Simulation summary

Formula & Space group & Case & Functional & Remark & Result & measured \\
\hline
Y$_4$Mo$_4$O$_{11}$ & Pbam & (010) surface & r2SCAN & - & E$_{surf}$ 1.6 J m⁻² & - \\
SrAl$_2$O$_4$ & P2$_1$ & - & HSE06 with spin-orbit coupling where it matters, over all directions & - & average electron effective mass 0.44 m_e & - \\
MgZn$_3$S$_4$ & P$\bar{4}$3m & (210) surface & r2SCAN+rVV10 & - & E$_{surf}$ 0.9 J m⁻² & - \\
Sr$_2$NiGe$_3$ & Fmmm & (111) surface, another cut, no spin & PBEsol & - & work function 3.5 eV & - \\
Bi$_3$Se$_2$Br & Cmmm & (111) surface & r2SCAN+rVV10 & - & E$_{surf}$ 0.1 J m⁻² & - \\
LiHgI$_3$ & Cmc2$_1$ & - & HSE06+D3 & - & volume 33 Å³/atom & - \\
Ca$_5$VO$_6$ & C2/m & - & r2SCAN & - & formation energy per atom -3.0 eV per atom & - \\
Ge$_2$SeS & P2$_1$/m & - & r2SCAN & - & formation energy per atom -0.2 eV per atom & - \\
TiTa24W7 & Fmmm & - & r2SCAN & the magnetic order is undecided & maximum local moment m$_{max}$ 0.36 μ_B; magnetization 0.00 T; magnitude of the spin polarization at the Fermi level 0.00 %; ferromagnetic stabilization energy relative to the lowest competing magnetic order -2 meV per magnetic atom & - \\
Sc$_4$HfN$_4$ & I4/m & - & PBEsol & - & bulk modulus B$_0$ 181 GPa & - \\
AgIrTe$_4$ & P2$_1$/c & - & r2SCAN & - & total magnetic moment per atom 0.0 μB/atom & - \\
Ca$_2$CdN$_2$ & I4/mmm & - & optB86b-vdW & - & volume 17 Å³/atom & - \\
LaSb$_3$O$_9$ & Cmcm & (100) surface & r2SCAN & - & E$_{surf}$ 1.2 J m⁻² & - \\
bismite (Bi$_2$O$_3$) & - & - & HSE06 & - & computed E$_g$^dir 3.58 eV & Bi2O3 (β, tetragonal, P-421c): band gap 2.58 eV \\
Zn$_4$Te$_3$Se & P$\bar{4}$3m & arsenic-for-tellurium substitution (As$_{\mathrm{Te}}$) & the study of a defect (r2SCAN+rVV10, against HSE06's band edges, with one trapped carrier's self-interaction removed) & - & formation energy of the defect with the Fermi level at mid-gap, under growth conditions that favour it 0.00 eV & - \\
Cs$_2$V$_4$O$_9$ & I$\bar{4}$2d & neutral vacant oxygen site (Va$_{\mathrm{O}}$) & r2SCAN & - & change in net magnetic moment per vacancy 2 μ_B & - \\
Sc$_5$TiN$_6$ & C2/m & - & revTPSS & - & total magnetic moment per atom 0.0 μB/atom & - \\
C40 TaGe$_2$ & - & no spin & r2SCAN & - & theoretical density 11.26 g/cm3; cohesive energy 5.44 eV per atom; total DOS at the Fermi energy 0.39 per eV per atom & TaGe2 (CrSi2 type, P6222): density 11.392 g/cm³ (X-ray density) \\
NaZnAs & P4/nmm & (100) surface & r2SCAN & on (100), next to As, Na and Zn & E$_{ads}$(dissociated H$_2$, adjacent fragments, r2SCAN) 0.21 eV & - \\
ZrMo$_3$B$_2$C$_2$ & Amm2 & (001) surface & RPBE & on the ZrC side of (001), nearest to C and Zr & dissociative adsorption barrier of gas-phase N$_2$ (RPBE) 2.34 eV; RPBE activation energy for N$_2$* dissociation 2.54 eV; RPBE transition-state energy for N$_2$ dissociation 2.34 eV & - \\
La$_3$GaSi$_3$ & Imm2 & - & r2SCAN & the magnetic order is undecided & maximum local moment m$_{max}$ 0.16 μ_B; magnetization 0.07 T; magnitude of the spin polarization at the Fermi level 6 %; ferromagnetic stabilization energy relative to the lowest competing magnetic order 2 meV per magnetic atom & - \\
Hf$_4$TaN$_4$ & I4/m & (001) surface & BEEF-vdW, on RPBE's structures & - & ΔE$_{ads}$ of H* (DFT, BEEF-vdW) -0.39 eV & - \\
YInTe$_2$ & R$\bar{3}$m & - & r2SCAN+rVV10 & - & theoretical density 5.70 g/cm3; energy relative to competing phases 17 meV/atom; cohesive energy 4.13 eV per atom & - \\
Y4PtCu3 & Pmm2 & - & r2SCAN & - & volume 22 Å³/atom & - \\
Al7Si16AsO48 & P1 & - & HSE06 & - & computed SOC-corrected band gap 5.02 eV & - \\
CdAs$_2$O$_6$ & P$\bar{3}$1m & (10$\bar{1}$1) surface, on: cation & r2SCAN & - & cation-site NH$_3$ adsorption energy -1.37 eV & - \\
BaPd2Ga & Pnma & - & r2SCAN+rVV10 & - & total magnetic moment per atom 0.0 μB/atom & - \\
Y15Ag16GaSe32 & P1 & (010) surface & r2SCAN & - & E$_{surf}$ 0.5 J m⁻² & - \\
MnNbO$_4$ & P$\bar{1}$ & - & r2SCAN & - & computed band gap 1.0 eV & - \\
Cu$_{12}$AuO$_4$(PO$_4$)$_3$ & Cm & - & r2SCAN & - & modulus of elasticity in shear 17 GPa; modulus of elasticity 48 GPa & - \\
MoAlGe & F222 & (100) surface & r2SCAN & - & E$_{surf}$ 2.2 J m⁻² & - \\
LaAgO$_2$ & R$\bar{3}$m & - & r2SCANh & - & computed band gap 4.0 eV & - \\